Calculations on zinc-blende ZnSe (F-43m) with DFT-PBE yield a computed smallest direct gap of 1.095 eV. In the lab, it shows a band gap of 2.7 eV (zincblende, 298 K).
With DFT-PBE, we obtain for CaFCl (P4/nmm) (+1.5% biaxial strain in the (001) plane, other dimensions held) a computed smallest direct gap of 5.701 eV.
Calculations on HfZrGeTiO$_{8}$ (I-4) with DFT-HSE06 yield a computed smallest direct gap of 5.196 eV.
Calculations on HfSSe (P3m1) (-0.5% biaxial strain in the (0001) plane) with GW (G0W0 from LDA) yield a computed smallest direct gap of 2.170 eV.